Calculated properties

We ran r2SCAN meta-GGA on Nb2Co2GaSb (I-42d) and found that its mean on site force constant (Nb) is 226 N/m, its mean on site force constant (Co) is 210 N/m, its mean on site force constant (Ga) is 149 N/m and its mean on site force constant (Sb) is 242 N/m.
When Zn(O<sub>2</sub>)F<sub>2</sub> (No. 13) is calculated with r2SCAN+rVV10, the mean on site force constant (Zn) is 183 N/m, the mean on site force constant (O) is 404 N/m and the mean on site force constant (F) is 114 N/m.
We ran r2SCAN meta-GGA on α-AgCuPO<sub>4</sub> and found that its mean on site force constant (Ag) is 56 N/m, its mean on site force constant (Cu) is 197 N/m, its mean on site force constant (P) is 921 N/m and its mean on site force constant (O) is 319 N/m.
When BaMo2TeO9 (P21) is calculated with r2SCAN meta-GGA, the mean on site force constant (Ba) is 69 N/m, the mean on site force constant (Mo) is 750 N/m, the mean on site force constant (Te) is 422 N/m and the mean on site force constant (O) is 243 N/m.
When TlCu(CO<sub>3</sub>)(OH) (No. 176) is calculated with r2SCAN+rVV10, the mean on site force constant (Tl) is 51 N/m, the mean on site force constant (Cu) is 238 N/m, the mean on site force constant (H) is 284 N/m, the mean on site force constant (C) is 838 N/m and the mean on site force constant (O) is 392 N/m.
When Ba6SbP3 (P21/m) is calculated with r2SCAN+rVV10, the mean on site force constant (Ba) is 59 N/m, the mean on site force constant (Sb) is 54 N/m and the mean on site force constant (P) is 63 N/m.
When BaAu<sub>2</sub>VSe<sub>4</sub> (No. 23) is calculated with r2SCAN+rVV10, the mean on site force constant (Ba) is 42 N/m, the mean on site force constant (Au) is 97 N/m, the mean on site force constant (V) is 216 N/m and the mean on site force constant (Se) is 117 N/m.
We ran r2SCAN meta-GGA on BeP2O6 (P21/c) and found that its mean on site force constant (Be) is 250 N/m, its mean on site force constant (P) is 1076 N/m and its mean on site force constant (O) is 430 N/m.
When MoO<sub>3</sub> (No. 173) is calculated with r2SCAN meta-GGA, the mean on site force constant (Mo) is 704 N/m and the mean on site force constant (O) is 261 N/m.
We ran r2SCAN meta-GGA on SrCaLaBiO<sub>6</sub> (No. 7) and found that its mean on site force constant (Sr) is 108 N/m, its mean on site force constant (Ca) is 162 N/m, its mean on site force constant (La) is 172 N/m, its mean on site force constant (Bi) is 486 N/m and its mean on site force constant (O) is 146 N/m.
We ran r2SCAN meta-GGA on Y<sub>4</sub>N<sub>2</sub>S<sub>3</sub> (No. 12) and found that its mean on site force constant (Y) is 188 N/m, its mean on site force constant (N) is 199 N/m and its mean on site force constant (S) is 107 N/m.
We ran r2SCAN meta-GGA on RhPO<sub>4</sub> (No. 74) and found that its mean on site force constant (Rh) is 525 N/m, its mean on site force constant (P) is 929 N/m and its mean on site force constant (O) is 364 N/m.
We ran r2SCAN+U on SrCrVO<sub>5</sub> (No. 15) and found that its mean on site force constant (Sr) is 121 N/m, its mean on site force constant (Cr) is 307 N/m, its mean on site force constant (V) is 776 N/m and its mean on site force constant (O) is 232 N/m.
When SrHBr (No. 129) is calculated with r2SCAN meta-GGA, the mean on site force constant (Sr) is 76 N/m, the mean on site force constant (H) is 43 N/m and the mean on site force constant (Br) is 48 N/m.
We ran r2SCAN meta-GGA on AgZnPdF<sub>6</sub> (No. 15) and found that its mean on site force constant (Ag) is 68 N/m, its mean on site force constant (Zn) is 162 N/m, its mean on site force constant (Pd) is 452 N/m and its mean on site force constant (F) is 100 N/m.
When clathrate-I Ba<sub>4</sub>Au<sub>3</sub>Si<sub>20</sub> is calculated with r2SCAN meta-GGA, the mean on site force constant (Ba) is 50 N/m, the mean on site force constant (Au) is 121 N/m and the mean on site force constant (Si) is 160 N/m.